r2SCAN gives BaO6TeZr [P-31c] a mean Bader charge on barium atoms of 1.71 e, a mean Bader charge on zirconium atoms of 2.67 e, a mean Bader charge on tellurium atoms of 3.42 e and a mean Bader charge on oxygen atoms of -1.30 e. r2SCAN predicts that Ag2BaGa5 [Immm] has a mean Bader charge on barium atoms of 1.26 e, a mean Bader charge on silver atoms of -0.51 e and a mean Bader charge on gallium atoms of -0.05 e. r2SCAN+rVV10 gives Cs3MgSn2Cl9 [P-3m1] a mean Bader charge on cesium atoms of 0.89 e, a mean Bader charge on magnesium atoms of 1.74 e, a mean Bader charge on tin atoms of 1.36 e and a mean Bader charge on chlorine atoms of -0.79 e. r2SCAN gives Hf2FeIr2CuGa2 [P-4m2] a mean Bader charge on hafnium atoms of 1.64 e, a mean Bader charge on iron atoms of -0.07 e, a mean Bader charge on iridium atoms of -1.75 e, a mean Bader charge on copper atoms of -0.24 e and a mean Bader charge on gallium atoms of 0.27 e. r2SCAN+rVV10 predicts that Mn2PaSe6 [C2/m] has a mean Bader charge on manganese atoms of 1.15 e, a mean Bader charge on protactinium atoms of 2.10 e and a mean Bader charge on selenium atoms of -0.74 e. r2SCAN predicts that CoHfNiSn [F-43m] has a mean Bader charge on hafnium atoms of 1.47 e, a mean Bader charge on cobalt atoms of -0.64 e, a mean Bader charge on nickel atoms of -0.73 e and a mean Bader charge on tin atoms of -0.10 e. r2SCAN predicts that As4NiPd3TiZr2 [Pm] has a mean Bader charge on zirconium atoms of 1.69 e, a mean Bader charge on titanium atoms of 1.43 e, a mean Bader charge on nickel atoms of -0.13 e, a mean Bader charge on palladium atoms of -0.43 e and a mean Bader charge on arsenic atoms of -0.85 e. r2SCAN predicts that AuNi2Sc [P4/mmm] has a mean Bader charge on scandium atoms of 1.60 e, a mean Bader charge on nickel atoms of -0.29 e and a mean Bader charge on gold atoms of -1.01 e.